Calculated properties

1. first transition state in the aqueous cleavage of the Si-Si bond of SiH(OSiH3)(SiH3)-SiH3 (a cluster model of silicon's native oxide) by water (helped by H3PO4), 3 further explicit waters, etchant at 1 mol/L, associative path; at this point: Si-O forms and H transfer: ωB97M-V/SMD//B3LYP-D4 Wiberg bond index of the Si–Si bond to the leaving group 0.87, q$_{IAO}$(central Si) 0.78 e, partial charge on the leaving silicon from intrinsic atomic orbital analysis 0.24 e, Wiberg bond order of the Si–O bond being formed 0.45
2. H-terminated Ge(111) (one H per surface Ge atom), etch step (*Ge)3Ge(CH3) + H2O(g) → (*Ge)2Ge(CH3)(OH) + *GeH (H2O breaking the Ge-Ge back bond), in-plane cell area of 1.25 nm²: transition-state theory on rev-vdW-DF2//r2SCAN+rVV10 (remark: r2SCAN+rVV10 missed its lab check on barriers) log10 reaction rate (s⁻¹ per free site, from gas, 1 Torr, 25 °C) -29.9, log10 reaction rate (s⁻¹ per free site, from gas, 1 Torr, 250 °C) -16.4, log10 reaction rate (s⁻¹ per free site, from gas, 1 Torr, 600 °C) -9.0, log base 10 of the per-second reaction rate constant of the adsorbed species at 25 °C -24.0
3. TiSi$_{2}$ [#63], vacancy-mediated cobalt diffusion, replacing titanium, paired with a titanium vacancy, with a < c < b: DFT (r2SCAN) (remark: not checked against measurements; an upper bound; a lower path may be missing; activation energies built on it missed their lab check) migration energy along [100] 4.08 eV, in-plane (010) migration barrier, upper bound 4.45 eV, E$_{m}$ (3D), upper bound 6.01 eV, highest saddle-point energy for solute jumps, relative to the most stable solute–vacancy pair 2.63 eV
4. O_i near the Al$_{2}$O$_{3}$/GaAs(001) interface with Ga termination, 8.1 Å into the GaAs from interface 2, the lower cation-terminated (001) face of GaAs against Al2O3, bonded to 1 As + 1 Ga at charge 0, bonded to 4 Ga at charge -2: hybrid DFT (HSE06) (remark: one site in one model; one charge is only metastable; this method missed its lab check; includes rebonding) ΔQ (0/-1) 13.1 amu^½ Å
5. Zn$_{2}$SiO$_{4}$ glass, reaction Zn-O + HCl → Zn-Cl + H-O of one molecule with one Zn-O bond, after reaction at a representative 2 Å Zn–O bond, attacked Zn with 5 O neighbours, leaving O with 4 Zn at 87°, 119°, 126° to the bond: r2SCAN+rVV10 (remark: a learned potential made the glass; other bonds change too; the molecule falls apart with no barrier) Zn–O distance for the scissile bond (attacked to departing atom) 3.11 angstrom, distance between the attacked Zn and the Cl of the molecule 2.23 angstrom, internuclear distance r from the transferred H to the Cl of the attacking molecule 3.81 angstrom, distance between the leaving O and the transferred H 0.98 angstrom
6. SiH$_{2}$CH$_{3}$ adsorbed on the Cl-precovered (8.0 nm⁻²), Si-terminated (112) surface of tetragonal WSi$_{2}$, A = 1.24 nm²: RPBE//rev-vdW-DF2 (remark: the same calculation in rev-vdW-DF2 missed its lab check on clean surfaces; the surface itself rearranges; the layer rearranges into a higher form than its reference, and a lower one may exist; the layer has a lower arrangement that the search missed; may include a further rebuilding of the surface) formation energy taking CH$_{4}$(g), SiH$_{4}$(g) and H$_{2}$(g) as reference states 1.15 eV
7. the reaction Zn(C2H5)2* → Zn(C2H5)* + C2H5* on Mo(110) precovered with 8.0 Cl per nm², 1.12 nm² cell: harmonic transition-state theory on optB88-vdW//rev-vdW-DF2 (remark: the same calculation in rev-vdW-DF2 missed its lab check on clean surfaces' barriers; the layer rearranges into a higher form than its reference, and a lower one may exist; the saddle has no imaginary mode on a rigid slab; may be too fast, as any rise to the separated fragments isn't counted) log10 k$_{fwd}$ (s⁻¹) at 200 °C 10.3, log10 k$_{fwd}$ (s⁻¹) at 300 °C 10.8, log10 k$_{fwd}$ (s⁻¹) at 400 °C 11.2
8. amorphous indium zinc oxide with an atomic In:Zn ratio of 1:2, In atom (bonded to 6 O; 3.81 Å from the defect) at an O vacancy holding two H (charge 0; as two H on metals; the missing O was bonded to 2 In and 2 Zn; nearest metals In at 2.1 Å, Zn at 2.2 Å, Zn at 2.4 Å, In at 2.8 Å and Zn at 3.0 Å): DFT (r2SCAN) (remark: not checked against measurements; a learned potential made the glass; includes a lasting rearrangement of the glass; with the core hole its sign may differ) initial-state chemical shift of the In 1s binding energy from its mean in the defect-free film -0.17 eV, In 1s binding energy shift in the initial-state approximation, relative to the same atom without the defect -0.21 eV
9. diamond (C), ($\mathrm{Be_{C}}$ + $\mathrm{Be_{C}}$) complex, charge -2, atom: Be with 3 C at 1.60 Å and 1 Be at 2.00 Å, part of the defect: r2SCAN ΔSCF (remark: such values missed their lab check, which had only other elements; one k-point can split like atoms by about 0.3 eV; functionals differ on Be's initial-state shifts) initial-state component of the Be 1s XPS chemical shift, referenced to beryllium substituting for carbon in the -2 charge state 2.14 eV, final-state contribution to the Be 1s core-level shift relative to Be on the C site in charge state -2 0.00 eV
10. gaseous V(SH)2, name: bis(sulfanyl)vanadium: binary-encounter-Bethe (BEB) theory on G0W0 levels//ωB97X-D3(BJ) (remark: not checked against measurements) peak value of the total electron ionisation cross-section Q$_{ion}$ 12.9 Å², energy of the electron-impact ionisation cross-section maximum 64 eV
11. the reaction CH2CCHCCH* → CH2CCH* + CHC* on Al-terminated NiAl(100): harmonic transition-state theory on RPBE//rev-vdW-DF2 log10 k$_{fwd}$ (s⁻¹) at 200 °C -2.3, log10 k$_{fwd}$ (s⁻¹) at 300 °C 0.4, log10 k$_{fwd}$ (s⁻¹) at 400 °C 2.4, common logarithm of the rate constant of the back reaction in s⁻¹ per site, at 300 °C and unit coverages -1.1, reactive sticking coefficient at 300 °C (log10) 0.0
12. amorphous In-Ga-Zn oxide (In:Ga:Zn = 1:1:2), Zn atom (bonded to 4 O; 2.91 Å from the defect) at interstitial H (charge -1; as a hydroxyl; nearest metals Ga at 2.3 Å, Ga at 2.4 Å, In at 2.8 Å, In at 2.8 Å and Zn at 2.9 Å): DFT (r2SCAN) (remark: such values missed their lab check; a learned potential made the glass; it may ionize in a larger cell; metals trap two of the electrons, and in HSE06 such forms are almost never as stable as charge +1; includes a lasting rearrangement of the glass) ⁶⁷Zn C_Q -22.6 MHz, asymmetry parameter η of the electric field gradient tensor 0.50
13. amorphous indium zinc oxide with an atomic In:Zn ratio of 1:3, O atom (bonded to 2 In and 2 Zn; 3.70 Å from the defect) at an O vacancy (charge 0; the missing O was bonded to 2 In and 1 Zn; nearest metals In at 2.0 Å, In at 2.1 Å, Zn at 2.6 Å, Zn at 2.8 Å and Zn at 3.4 Å): LAK on r2SCAN geometries (remark: such values missed their lab check; a learned potential made the glass; it may ionize in a larger cell) ¹⁷O quadrupolar coupling constant C_Q 1.44 MHz
14. ZnGaInO$_{4}$ [#10], ($\mathrm{F_{i}}$ + $\mathrm{F_{O}}$) complex, cation-ordered cell, O site with 2 Ga + 2 Zn neighbours and average bond length 1.99 Å, M = 1 μB at charge +1, M = 0 μB at charge 0: DD-r2SCAN + one-dimensional multiphonon theory with HSE06 coupling (remark: other routes probably dominate; such values missed their lab check badly, and real capture can be far faster) direct multiphonon electron capture cross-section at 300 K, charge state +1 2.1e-18 cm²
15. the reaction Sc(CH3C(O)CHC(CH2)O)* → Sc* + CH3C(O)CHC(CH2)O* on Sc/Si-terminated ScSi(010) (axes c < a < b): RPBE//rev-vdW-DF2 (remark: this method puts whole depositions too far uphill) reaction energy with each species adsorbed separately 1.14 eV
16. silicon dangling bond with O_2Ge back-bonds near the interface of a SiO$_{2}$ layer on Ge(001), 1.1 Å into the amorphous SiO2 from interface 2, total charge 0, reaction: Si• + HCl → Si-Cl + H: hybrid DFT (HSE06) (remark: one path at one site in one model; not checked against measurements) ΔE$_{IS}$ vs. DB⁰ + HCl(g) 0.69 eV, transition-state energy relative to the isolated neutral dangling bond and gas-phase HCl 0.96 eV, reaction energy from isolated reactants to isolated products 0.28 eV